DFT results

Ta₄WRu(001) surface (Cmmm) / learned potential, on a structure that it relaxed and DFT didn't / adsorption energy of H by a learned potential, on a structure that it relaxed and DFT didn't: -0.93 eV / adsorption energy of O by a learned potential, on a structure that it relaxed and DFT didn't: -2.22 eV / adsorption energy of H less that of O by a learned potential, on a structure that it relaxed and DFT didn't: 1.29 eV